Simulation summary

an intermediate of the gas-phase addition RuO4 + BH3 → RuH(O)3(BH2O), singlet, with both the old and the new bonds / ωB97X-V / ruthenium–boron interatomic distance for the additional bond joining the reactants: 2.40 Å / Mayer bond order of the additional Ru–B bond between the two reactants: 0.21 / sum of Hirshfeld charges on the atoms of the first reactant: 0.13 e